First-principles data

Crystal & Symmetry & System & Method & Result \\
\hline
monoclinic YSc$_2$In$_3$Se$_6$ & C2/m, monoclinic & - & MACE-MPA-0 (machine-learned potential) & volume 26.9 Å³ per atom \\
orthorhombic ordered Al$_{0.6}$Ga$_{0.4}$P$_{0.2}$As$_{0.8}$ & Imm2, orthorhombic & pressure: 2 GPa & hybrid DFT (HSE06) & lowest optical phonon at the zone centre (negative if imaginary) 70.33 cm⁻¹ \\
rhombohedral Hf$_3$Ge$_3$N$_8$ & R-3m, rhombohedral & (11-20) biaxial strain, ε = -1.5% & DFT (PBEsol) & calculated band gap 1.27 eV \\
tetragonal Cd$_4$O$_3$S & I-42m, tetragonal & pressure: 12 GPa & hybrid DFT (HSE06) & calculated band gap 1.34 eV \\